Computed values

We ran r2SCAN+rVV10 on the band of the antisymmetric C-H stretch of CH3 bonded to Ir (2 modes per cell) at the reacting site after the step SiMe3* → SiMe2* + Me* (earlier: SiMe3(NMe2) dissociates at its bond to NMe2) on pristine Ir(111) (supercell cross-section 1.0 nm²) (remark: not checked against measurements; the product may have lower forms) and found that its absolute IR intensity A per cell (E-field perpendicular to the surface) is 0.3 km/mol. We ran HISS on defect complex of C_O and H near the interface of amorphous SiO2 on amorphous InGaZnO4 (within non-crystalline InGaZnO4, 6.7 Å from interface no. 2) (remark: one site in one model; includes a wider rearrangement of the stack; an unsure charge correction; its depth differs with its charge; the passivant doesn't stay bonded at the defect; a nearby site is lower; a lower state of another sort isn't counted; not checked against measurements) and found that its H binding energy with EF at the valence band edge of a-InGaZnO4 (free-atom reference, positive = bound) is 5.76 eV and its binding energy of H relative to a free H atom (positive if bound), Fermi level at midgap of amorphous InGaZnO4 is 3.99 eV. We ran r2SCAN on P4̅m2 InAlP2 with S at 1.4×10²¹ cm⁻³ on 6.25% of P sites (ordered-alloy model without spin-orbit coupling, periodic arrangement of neutral dopant atoms, undoped bulk r2SCAN cell dimensions) (remark: the same calculation in HSE06 missed its lab check; the Fermi level is uncertain; the sampled k-points may miss some valleys) and found that its Fermi level position with respect to the valence band edge (EF − Ev) is 2.319 eV. When the band of the C-O stretch of O bonded to C and Hf (mixed with the rock of CH3 bonded to C; the higher in wavenumber of 2 such; one mode per cell) at the reacting site after the step O-HfCl3* + iPrOH → O-HfCl2(OiPr)* + HCl (earlier: HfCl4 binds at O-H and loses Cl as HCl) on hydroxylated (101) face of α-cristobalite SiO2 with 4.9 OH nm⁻² present as single silanols (supercell cross-section 1.6 nm²) is calculated with PBEsol (remark: such values missed their lab check in r2SCAN+rVV10; another conformer than in r2SCAN+rVV10; the product may have lower forms), the harmonic frequency is 1162 cm-1. When atomic Br adsorbed on Al-terminated Al3Ta(110) precovered with 2.9 I per nm² (1.4 nm² cell) is calculated with RPBE//rev-vdW-DF2 (remark: the same calculation in rev-vdW-DF2 missed its lab check on clean surfaces), the surface binding energy of the adsorbate, Eb (negative if bound) is -2.74 eV and the coverage-induced change in adsorption energy from the clean surface (positive if weaker) is 0.30 eV. We ran r2SCAN on Sb on Si's site with added H near the interface of nitrided SiO2 on the polar faces of 4H-SiC (3.1 Å into the 4H-SiC from interface 1 (4H-SiC Si face (0001), SiO2 nitrided)) (remark: one site in one model; its depth differs with its charge; not checked against measurements) and found that its dissociation energy to interstitial H 4.9 Å inside the 4H-SiC, Fermi level at the top of the 4H-SiC valence band is 1.24 eV, its Eb (positive = bound) vs. H_i at 4.9 Å depth in 4H-SiC, EF = (EV + EC)/2 of 4H-SiC is 2.55 eV and its binding energy (positive if bound) relative to interstitial H 4.9 Å into the 4H-SiC, Fermi level at the CBM of 4H-SiC is 2.55 eV. When Cl transfer to the surface (SiHCl3* → SiHCl2* + Cl*) on the Si-terminated (112) slab of tetragonal WSi2 with a preadsorbed F layer of 14.5 atoms nm⁻² (cell cross-section 1.24 nm^2) is calculated with harmonic transition-state theory on optB88-vdW//rev-vdW-DF2 (remark: the same calculation in rev-vdW-DF2 missed its lab check on clean surfaces' barriers; the layer has a lower arrangement that the search missed; the surface itself rearranges; counts from the reactant's rearranged layer; the top may be too high, as its layer is in a higher form than the reactant's; may include a further rebuilding of the surface; only an estimate, as no saddle converged), the log10 γ (reaction probability per gas-phase collision with the surface, no blocking by the layer, 300 °C) is -17.9. We ran RPBE on rescaled PBEsol geometries on the step along the [0-11] direction, of the type produced by an offcut toward (100), on the (211)-oriented surface of W [#229] (vicinal model: unreconstructed (311), single-height steps, terrace width = 7.3 Å) (remark: the same calculation in r2SCAN+rVV10 missed its lab check; depends on the convention for the terraces' area, here their perpendicular projection) and found that its step energy per repeat unit along the edge is 583 meV and its step energy per unit length is 128.8 meV/Å. When H2 adsorbed on an IrSi(011) slab (axes b < a < c), Si-terminated and precovered with 12.7 H per nm² (cell cross-section 1.57 nm^2) is calculated with rev-vdW-DF2 (remark: this method missed its lab check on clean surfaces), the surface binding energy of the adsorbate, Eb (negative if bound) is -0.07 eV and the coverage-induced change in adsorption energy from the clean surface (positive if weaker) is -0.01 eV. We ran HISS on near-interface H interstitial in the o-HfO2(100)/a-Al2O3 stack (0.2 Å into the amorphous Al2O3 from interface 1, bonded to 1 O at charge +1, bonded to 2 Al at charge -1, Fermi level at the VBM of orthorhombic HfO2, against H2 molecules) (remark: one site in one model; not checked against measurements) and found that its ΔHf (q = +1) is -3.75 eV. We ran HSE06-D3(BJ)//r2SCAN+rVV10 on the reaction Hf(NH2)2* + 2 Cl* → Hf vacancy + HfCl2(NH2)2(g) at a top Hf atom (originally bonded to 4 O and 3 Cl) on HfO2(-111) (monoclinic, chlorinated surface, 9.2 Cl/nm²) (1.31 nm^2 surface supercell) (remark: not checked against measurements; includes the strain of a crowded layer; may include a rearrangement of the surface) and found that its desorption energy of the etching product is 3.39 eV. We ran ωB97M-V//ωB97X-D3(BJ) on the gas-phase ligand-exchange reaction V(N(CH3)2)4 + SiH2Cl2 → V(N(CH3)2)3Cl + SiH2ClN(CH3)2 (remark: not checked against measurements; part of the path wasn't followed, so the barrier may be higher) and found that its ΔH‡ (298 K, doublet path, vs. separated reactants) is 19.2 kJ/mol. When the Cl_C–V_Si pair in 4H-SiC (ground-state configuration in each charge state) is calculated with DD-r2SCAN (remark: the spin is unsure; not checked against measurements), the lowest diagonal component of the elastic dipole tensor in its principal axes, for charge state +1 and a Fermi level at the valence band edge (positive if it swells the crystal) is 8.6 eV, the median eigenvalue of Pij for q = +1 and EF = Ev (positive = lattice expansion) is 11.0 eV and the maximum principal elastic dipole, charge +1, EF − E_VBM = 0 (positive for expansion) is 13.9 eV. We ran harmonic transition-state theory on optB88-vdW//rev-vdW-DF2 on the elementary step Hf(NH2)F4* → Hf(NH)F4* + H* at the Hf/N-terminated (100) surface of HfN (remark: the same calculation in rev-vdW-DF2 missed its lab check on barriers) and found that its log10 of the forward rate constant in s⁻¹ at 200 °C is -0.1, its log10 of the forward rate constant in s⁻¹ at 300 °C is 2.1, its log10 of the forward rate constant in s⁻¹ at 400 °C is 3.6 and its log10 kb (s⁻¹ per site, unit coverages) at 300 °C is -3.4. We ran ωB97M-V//ωB97X-D3(BJ) on the gas-phase dissociative ionization e⁻ + AsH(OiPr)2 → AsH(OiPr)⁺ + OiPr + 2 e⁻ (remark: not checked against measurements) and found that its 0 K thermochemical threshold energy is 10.80 eV. We ran HSE06 on the Pt_i defect in corundum (Al2O3) (net spin moment: 1 μB for charge -1, 0 μB for charge -2, metastable defect configuration for charge -2) (remark: one charge is never the lowest (negative U); such values missed their lab check) and found that its lattice relaxation energy in charge state -1, starting from the relaxed structure of charge state -2 is 1.44 eV, its HR factor, q = -1, starting at the q = -2 geometry is 44, its ħΩ (charge -1, -1/-2 configuration coordinate) is 26 meV, its lattice relaxation energy in charge state -2, starting from the relaxed structure of charge state -1 is 1.63 eV, its HR factor, q = -2, starting at the q = -1 geometry is 32 and its ħΩ (charge -2, -1/-2 configuration coordinate) is 43 meV.